Simulation summary

Ba2NiF6, (0001) slab, approximately 9 Å thick, indexed in the ordered unit cell, with Pb on the outermost Ba sites | HISS | net magnetization: 0.2 μB/atom
trigonal MnPdPtO6 (P312) | B3PW91 | net magnetization: 0.3 μB/atom